First-principles data

According to GGA-PBE, FePtNi6 in Fm-3m, No. 225 has a computed band gap of 0.00 eV.
According to GGA-PBEsol, a (010) film of HfZrO4 (about 7 Å thick ({100} on the underlying tetragonal axes), with S for the outermost O) has a work function of 4.36 eV.
At the revTPSS level, a Hg substitutional on Ag in tetragonal AgInS2 (1-in-8 replacement) (remark: doubtful: it includes the strain energy of another functional's geometry) shows a substitution energy of 0.64 eV.
According to r²SCAN, a Ge substitutional on Al in MgAl in R-3m, No. 166 (1-in-16 replacement) (remark: doubtful: it includes the strain energy of another functional's geometry) has a substitution energy of -0.07 eV.
According to GGA-PBE, MgSiO3 in C2/m, No. 12 has an electron effective mass of 0.42 electron masses.
According to GGA-PBE, the (11-20) surface of PbAs2O6 in P-31m (10.0 Å film) has a mean distance to the nearest neighbour of 1.887 Å, a distance between the film's outermost nuclei of 9.758 Å and a shortest distance between two atoms of 1.709 Å.
At the optB88-vdW level, a 2D sheet of MoSeTe in Pm, No. 6 (1-layer) (remark: doubtful) shows an electron affinity of 5.03 eV.
At the LDA level, AlGaO3 in Pm, No. 6 (remark: doubtful: it includes the strain energy of another functional's geometry) shows an energy of mixing from Al2O3 and Ga2O3 in the R3m structure of 8.803 meV/atom.
At the GGA-PBE level, a Zr substitutional on Nb in TaNbCN in R3m, No. 160 (1-in-7 replacement) (remark: doubtful: it includes the strain energy of another functional's geometry) shows a substitution energy of -1.19 eV.
At the GGA-PBEsol level, the TiNiSi2 (001) surface in Pmmn, No. 59 (14.5 Å thick) shows a mean distance to the nearest neighbour of 2.360 Å, a distance between the film's outermost nuclei of 12.66 Å and a shortest distance between two atoms of 2.282 Å.
At the GGA-PBEsol level, WMo2Si6 in C222 shows a lattice constant a of 4.575 Å, a lattice constant b of 7.918 Å, a lattice constant c of 6.575 Å, a density of 7.588 g/cm³, a mean distance to the nearest neighbour of 2.550 Å and a shortest distance between two atoms of 2.541 Å.
According to GGA-PBE, the TaGe2 (001) surface in Fddd, No. 70 (4.4 Å thick) has a density of states within about 0.2 eV of the Fermi level of 0.562 states/eV per atom.